Calculations on orthorhombic BaAgGa2 (Cmcm, No. 63) with DFT-r2SCAN yield a bulk modulus of 45 GPa.
With SevenNet-0 (machine-learned potential), we obtain for Hf2RuGe (P21/m) a shear modulus (Hill average) of 26.50 GPa, a Young's modulus (Hill average) of 74.18 GPa, a Poisson's ratio (Hill average) of 0.400, a longitudinal speed of sound in a polycrystal of 3.635 km/s, a transverse speed of sound in a polycrystal of 1.487 km/s and an elastic Debye temperature of 189.9 K.